bcc Mo(110) / 4 atomic planes of fcc Al(111) / bcc Mo(110) junction, listed from the bottom up, strained by up to 2.8%, close-packed rows parallel by LAK + Landauer transport (remark: the same calculation in r2SCAN missed its lab check on sharp joins of pure metals; an idealized interface; a layer is distorted or partly rebuilt) -> specific resistance 1.47 fΩ m², mean electron reflection probability 61.9 %, Landauer conductance per area 0.4218 ×10¹⁵ S/m²
Au (Fm-3m), Re replacing Au at the coherent twin interface with (111) twin plane by r2SCAN meta-GGA -> magnetic moment of Re (on the site nearest the fault plane) 2.17 μB, magnetic moment of Re (far from the fault) 2.04 μB
amorphous Ta2O5 with 4.7 OH per nm², reaction MoCl5 → MoCl4* + Cl* at a full inhibitor layer of ethanol (bound by EtOH + OH* → C2H5O* + H2O; 4.7 per nm²), 1.27 nm² cell, gas at 10 Pa by transition-state theory on rev-vdW-DF2//r²SCAN+rVV10 (remark: not checked against measurements; an unconfirmed saddle; in the adsorbed product the ligand only bridges to the surface; one patch of a glass that a learned potential made; the product can fall back, so it assumes a further step that takes 1 s; the slab has a lower form; with estimated vibrations) -> log10 of the net rate per site in s⁻¹, ignoring competing reactions (250 °C) -14.6, log10 of the net rate per site in s⁻¹, ignoring competing reactions (400 °C) -14.3, log10 of the net rate per site in s⁻¹, ignoring competing reactions (550 °C) -14.1
single Mn atom on free-standing graphene with a three-atom vacancy, where it lands, in a periodic sheet of 69 atoms by r²SCAN+rVV10 -> work function (on the atom's side) 4.39 eV
pyrrole adsorbed on 4H-SiC(0001), with one OH on each top Si atom, coverage 1.02 per nm², intact by ωB97M-V//r²SCAN+rVV10 (remark: not checked against measurements; an idealized termination) -> adsorption energy (negative if bound) -0.49 eV
the reaction Cu(hfac)(vtms)* → Cu(CF3C(O)CC(CF3)O)(vtms)* + H* on Al-terminated θ-CuAl2(001) precovered with 15.9 Al per nm², 1.83 nm² cell, hfac: hexafluoroacetylacetonate, vtms: vinyltrimethylsilane, SiC5H12 by optB88-vdW//rev-vdW-DF2 (remark: the same calculation in rev-vdW-DF2 missed its lab check on clean surfaces' barriers; the surface itself rearranges; a bond is so stretched that an adsorbate may be little more than its pieces; an adsorbed state may be short-lived; it may split as it lands; the barrier may be far too high, as the path may not begin at the reactant's lowest pose) -> activation barrier from the adsorbed reactant 2.68 eV
the reaction NH3* + Cl* → NH2* + HCl* on Mo(110) precovered with 5.3 Cl per nm², 1.12 nm² cell by harmonic transition-state theory on optB88-vdW//rev-vdW-DF2 (remark: the same calculation in rev-vdW-DF2 missed its lab check on clean surfaces' barriers; the layer rearranges into a higher form than its reference, and a lower one may exist; a lower minimum lies just before the saddle) -> log10 of the forward rate constant in s⁻¹ (200 °C, per site at unit coverages) -2.6, log10 of the forward rate constant in s⁻¹ (300 °C, per site at unit coverages) 0.0, log10 of the forward rate constant in s⁻¹ (400 °C, per site at unit coverages) 1.9
amorphous In-Zn oxide (In:Zn = 1:1), O atom (bonded to 3 In and 1 Zn; 3.34 Å from the defect) at an O vacancy (charge 0; the missing O was bonded to 2 In and 3 Zn; nearest metals Zn at 1.7 Å, In at 2.0 Å, Zn at 2.2 Å, Zn at 2.6 Å and In at 2.6 Å) by HSE06 on r²SCAN geometries (remark: such values missed their lab check; a learned potential made the glass) -> quadrupole coupling C_Q of ¹⁷O 2.91 MHz
amorphous Al$_2$O$_3$ with 7.2 OH/nm², reaction AlMe3 → AlMe2* + Me* (AlMe3 = trimethylaluminium) at a full inhibitor layer of bis(dimethylamino)dimethylsilane (bound by SiMe2(NMe2)2 + H* → SiC4H12N* + C2H7N; 1.8 per nm²), 1.11 nm² cell, gas at 10 Pa by transition-state theory on rev-vdW-DF2//r²SCAN+rVV10 (remark: not checked against measurements; from a constrained structure, not a true saddle; one patch of a glass that a learned potential made; the slab has a lower form; the true top may be higher; with estimated vibrations) -> log10 of the rate constant of the reaction from the adsorbed state in s⁻¹ (250 °C) -0.9
wurtzite-structure AlN containing 4.17 at.% calcium and 4.17 at.% titanium relative to total cations, stress-free, one quasi-random Al44Ca2Ti2N48 cell, uniform polarization reversal through the layered hexagonal structure by DFT-LDA (remark: the same calculation in r2SCAN+rVV10 missed its lab check; real films switch at far lower fields) -> intrinsic coercive field from the path's steepest slope (forward) 23.7 MV/cm, intrinsic coercive field from the path's steepest slope (backward) 23.6 MV/cm
dissociation step *Zn(C$_2$H$_5$)$_2$ → *Zn(C$_2$H$_5$) + *C$_2$H$_5$ on the (111) facet of Cu by harmonic transition-state theory on rev-vdW-DF2 (remark: this method missed its lab check on barriers; it probably has a faster way to split; no saddle, as the path falls straight to the products; a reactant or product has no intact minimum) -> log10 of the backward rate constant in s⁻¹ (300 °C, per site at unit coverages) 9.5
short-circuited Mo(110)/Hf$_{0.5}$Zr$_{0.5}$O$_2$(001)/Mo(110) capacitor with a polar Pca2_1 film, 8 cation planes thick, ordered alloy, bcc Mo strained to fit the film, abrupt single-domain model, polarization counted from cubic fluorite, polarized from bottom to top, with one O vacancy between cation planes 4 and 5 from the bottom, on a site that is fourfold in the bulk, one per 79 Å², neutral cell, planes counted from the interface that the polarization points away from by r²SCAN+rVV10 (remark: not checked against measurements) -> out-of-plane polar cation-anion offset in cation plane 2 0.27 Å, out-of-plane polar cation-anion offset in cation plane 3 0.28 Å, out-of-plane polar cation-anion offset in cation plane 4 0.28 Å, out-of-plane polar cation-anion offset in cation plane 5 0.29 Å, out-of-plane polar cation-anion offset in cation plane 6 0.29 Å, out-of-plane polar cation-anion offset in cation plane 7 0.29 Å
gaseous WClBr4, name: tetrabromochlorotungsten by ωB97M-V//ωB97X-D3(BJ) -> change in the cation's energy on relaxing from the neutral's geometry -0.16 eV, change in the anion's energy on relaxing from the neutral's geometry -0.26 eV
aqueous cleavage of the Al-N bond of [Al(OH)3-NH2]⁻ (a cluster model of AlN in an alkali) by F⁻, 3 further explicit waters, etchant at 1 mol/L, a path on which the metal first binds the new group by r²SCAN-D4/SMD//B3LYP-D4 (remark: this method missed its lab check; continuum solvation is poor at so high a charge; includes the metal's uptake of water; the metal may hold too few waters) -> Gibbs energy of the reactant complex relative to the separated reactants (25 °C) -19.3 kJ/mol, Gibbs energy of the first transition state relative to the separated reactants (Al-F forms, 25 °C) 20.1 kJ/mol, Gibbs energy of the intermediate relative to the separated reactants (with the bond whole and a new group other than water on the metal, 25 °C) -16.8 kJ/mol, Gibbs energy of the second transition state relative to the separated reactants (Al-N breaks, 25 °C) -5.1 kJ/mol, Gibbs energy of the product complex relative to the separated reactants (25 °C) -25.1 kJ/mol
elementary step CHCHCHCC* → CHCHCH* + C2* on NiSi(111) with mixed Ni/Si termination by harmonic transition-state theory on r²SCAN+rVV10//rev-vdW-DF2 (remark: the same calculation in rev-vdW-DF2 missed its lab check on barriers) -> log10 of the forward rate constant in s⁻¹ (200 °C) -2.4, log10 of the forward rate constant in s⁻¹ (300 °C) 0.2, log10 of the forward rate constant in s⁻¹ (400 °C) 2.1, log10 of the backward rate constant in s⁻¹ (300 °C, per site at unit coverages) -1.6
V_O with added N near the a-SiO$_2$/a-InGaZnO$_4$ interface, 1.3 Å into the amorphous InGaZnO4 from interface 1 by HSE06 hybrid DFT (remark: one site in one model) -> net spin moment (charge state +1) 0.00 μB, length of the N atom's shortest bond, to O (charge state +1) 1.567 Å, intrinsic atomic orbital (IAO) charge of the N atom (charge state +1) -0.58 e
gas-phase ion-pair formation e⁻ + GaH2(OSiMe3) → GaH2⁺ + OSiMe3⁻ + e⁻ by PBE0-D3(BJ)//ωB97X-D3(BJ) (remark: not checked against measurements) -> thermochemical threshold energy at 0 K 8.88 eV
the gas-phase ligand exchange SiH2Cl2 + Zn(C2H5)2 → SiHCl2CH2CH3 + ZnH(C2H5) by ωB97M-V//ωB97X-D3(BJ) -> Eckart tunneling factor at the highest transition state (100 °C) 1, Eckart tunneling factor at the highest transition state (200 °C) 1, Eckart tunneling factor at the highest transition state (300 °C) 1, Eckart tunneling factor at the highest transition state (400 °C) 1
the reaction Ni(iPr-amd)2* → Ni(iPr-amd)* + iPr-amd* on Al/Ni-terminated NiAl(110), iPr-amd: N,N'-diisopropylacetamidinate by optB88-vdW//rev-vdW-DF2 (remark: the same calculation in rev-vdW-DF2 missed its lab check; the barrier may be far too high, as the path may not begin at the reactant's lowest pose; only an estimate, as no saddle converged) -> activation barrier from the adsorbed reactant 1.04 eV, energy of the transition state relative to the gas-phase reactant -1.32 eV
gas-phase dissociative electron attachment e⁻ + BMeF2 → BF2 + CH3⁻ by r²SCAN-D4//ωB97X-D3(BJ) (remark: not checked against measurements) -> thermochemical threshold energy at 0 K 4.48 eV
amorphous 3:1:2 indium-gallium-zinc oxide, In atom (neighbours O at 2.08, 2.13, 2.27, 2.29 and 2.32 Å; H at 1.95 Å; nearest metal Zn at 3.18 Å; 1.95 Å from the defect) at an O vacancy holding one H (charge +1; as H on metal; the missing O was bonded to 4 In; nearest metals In at 2.1 Å, In at 2.3 Å, In at 2.3 Å, In at 2.5 Å and Ga at 3.5 Å) by r2SCAN meta-GGA (remark: such values missed their lab check, which had only other elements; a learned potential made the glass) -> quadrupole coupling C_Q of ¹¹⁵In 256 MHz, field-gradient asymmetry η 0.70
gaseous LiCp, name: (cyclopentadienyl)lithium by binary-encounter-Bethe (BEB) theory on Hartree-Fock orbitals with an ωB97M-V threshold (remark: not checked against measurements) -> total electron-impact ionization cross section at 70 eV 13.2 Å², total electron-impact ionization cross section at 100 eV 12.6 Å², total electron-impact ionization cross section at 200 eV 9.76 Å², total electron-impact ionization cross section at 500 eV 5.64 Å², total electron-impact ionization cross section at 1000 eV 3.40 Å²
amorphous HfO$_2$ layer between (001)-oriented TiN electrodes with an additional 5.2 oxygen atoms per square nanometre, Ti atom (bonded to 5 N at 1.99 to 2.25 Å and 1 O at 2.06 Å; bonded to the added N; in the electrode's outer plane) at interstitial N (1.2 Å outside the electrode's outer plane) in a stack by LAK ΔSCF on r²SCAN geometries (remark: atoms' shifts narrowly missed their lab check; one small model of the interface; the stack has a lower, rebuilt form; includes a wider rearrangement of the stack) -> core-level Ti 2p3/2 binding energy (from the Fermi level, calibrated to one measured line) 455.66 eV, core-level Ti 2p binding-energy shift (relative to the mean line inside the electrode without the defect) 0.73 eV
gas-phase ligand exchange RuCp2 + AlCl3 → RuCpCl + AlCpCl2 by r²SCAN-D4//ωB97X-D3(BJ) (remark: not checked against measurements) -> reaction enthalpy at 298 K 237.1 kJ/mol
an antiparallel bilayer of PtSe2 in AbC AcB stacking, sites lettered from the bottom, anions in capitals by HSE06 on r²SCAN+rVV10 geometries (remark: not checked against measurements) -> valence band maximum relative to the vacuum above (at 0.24 of the way from Γ to K) -5.571 eV, share of the valence band maximum on layer 1 from the bottom 52 %, share of the valence band maximum on layer 2 from the bottom 48 %, conduction band minimum relative to the vacuum above (at 0.50 of the way from Γ to M) -4.347 eV, share of the conduction band minimum on layer 1 from the bottom 46 %, share of the conduction band minimum on layer 2 from the bottom 54 %
amorphous 2:1:1 indium-gallium-zinc oxide, Ga atom (bonded to 4 O; 3.42 Å from the defect) at interstitial H (charge -1; as a hydroxyl; nearest metals In at 2.5 Å, Zn at 2.5 Å, In at 2.6 Å, In at 2.6 Å and Zn at 2.7 Å) by r2SCAN meta-GGA (remark: such values missed their lab check; a learned potential made the glass; metals trap two of the electrons, and in HSE06 such forms are almost never as stable as charge +1; the sign means little, as η is near 1) -> quadrupole coupling C_Q of ⁷¹Ga 14.9 MHz, field-gradient asymmetry η 1
rutile GeO$_2$, Zr-on-Ge substitution, charge 0, atom: O with 2 Ge at 1.86 to 1.87 Å and 1 Zr at 2.04 Å, 2.0 Å from the defect by HSE06 ΔSCF on r²SCAN geometries (remark: such values missed their lab check) -> core-level O 1s binding-energy shift (relative to the perfect crystal) -0.34 eV
zinc-blende GaAs (F-43m), Ti on Ga's site, charge +1, no free-carrier scattering, 1e20 defects/cm³ by HSE06 (partly with r²SCAN force constants) + T-matrix and Boltzmann transport (remark: the same calculation in r2SCAN missed its lab check on dopants that give free carriers; the defect's scattering is probably a little low; from a small supercell, whose images affect the defect strongly) -> lattice thermal conductivity at 200 K 40.7 W/(m K), lattice thermal conductivity at 400 K 23.0 W/(m K), lattice thermal conductivity at 600 K 16.0 W/(m K)
the gas-phase reaction cyclo[C(CH3)CH2CH2CH2CH] → cyclo[C(CH3)CHCH2CH2CH] + H by CCSD(T)//PBE0-D3(BJ) (remark: not checked against measurements) -> reaction enthalpy at 298 K 357.0 kJ/mol
gas-phase reaction [Zn(NHtBu)2]2 → 2 Zn(NHtBu)2 by a collision-limit estimate on r²SCAN-D4//PBE0-D3(BJ) (remark: not checked against measurements) -> log10 of an upper bound on the high-pressure rate constant in s⁻¹ (200 °C) 4.3, log10 of an upper bound on the high-pressure rate constant in s⁻¹ (300 °C) 7.3, log10 of an upper bound on the high-pressure rate constant in s⁻¹ (400 °C) 9.4
ZnO, Pd-on-Zn substitution, net spin 3 μB at charge +1 and 2 μB at charge 0 by HSE06 hybrid DFT (remark: from an extrapolated curve; such barriers missed their lab check, and real ones can be far lower) -> classical capture barrier from the configuration-coordinate curves (electron capture at charge +1) 0.11 eV
hydrogen interstitial defect in a-Ga-Zn-O, Ga/Zn = 2/1, 168-atom sample no. 8 by r²SCAN + transition-state theory (remark: a learned potential made the glass; the activation energy is too high, to judge by measurements) -> log10 of the defect's diffusivity in cm²/s (charge +1, at 100 °C) -18.0, log10 of the defect's diffusivity in cm²/s (charge +1, at 200 °C) -14.6, log10 of the defect's diffusivity in cm²/s (charge +1, at 300 °C) -12.3, log10 of the defect's diffusivity in cm²/s (charge +1, at 400 °C) -10.7